- orthorhombic Zn3HgTe4 (Pmn2_1, no. 31): r2SCAN+rVV10 electron density-of-states effective mass 0.095 m₀, effective conduction band density of states (300 K) 7.3e+17 cm^-3, energy difference between the first and second conduction bands 0.29 eV, effective mass of holes 0.67 m₀, hole DOS mass mdh 0.85 m₀, hole effective density of states (Nv) at 300 K 2e+19 cm^-3
- tetragonal BaSbSe2F (P4/nmm, no. 129): r2SCAN+rVV10 formation energy -1.89 eV/atom